First-principles data

| formula | symmetry | case | method | defect formation enthalpy ΔH_f [eV] |
|---|---|---|---|---|
| Ti4CuSi4 | C2/m | neutral Ti interstitial, 27-atom cell, from the pure elements | DFT (PBEsol) | 2.60 |